Simulation summary

Task: estimate the rev-vdW-DF2 result for a sheet of TaWS4 in Cm (2 layers).
Answer: workfunction 6.1 eV

Task: estimate the WC result for a neutral Al monovacancy (VAl) (site 1 of 3) in ordered In₀.₅Al₁.₅O₃ in R3, no. 146 (40-atom simulation cell).
Answer: calculated largest energy gap near the Fermi level 3.007 eV and calculated energy gap between occupied and unoccupied states 0.000 eV

Q: What does DFT (PBEsol) give for ordered Ta₀.₂₅Nb₀.₇₅C(112̄0) in R3̄m, no. 166 (slab thickness = 7.9 Å)?
A: The surface energy per unit area is 3.5 J/m².

Task: estimate the DFT (PBE) result for Zr₂Si in I4/mcm, no. 140.
Answer: near-Fermi-level density of states (DOS, window half-width ≈ 0.2 eV) 0.500 states/eV per atom